First-principles data

MnS2O8 [R3] by r2SCAN+U => calculated smallest direct band-gap energy Eg,dir 0.93 eV